Simulation summary

According to DFT-HSE06, orthorhombic YScCu2O2TeSe in #44 (remark: doubtful: it includes the strain energy of another functional's geometry) has an energy of mixing from YScCu2O2Se2 and YScCu2O2Te2 in the P4mm structure of 9.897 meV/atom.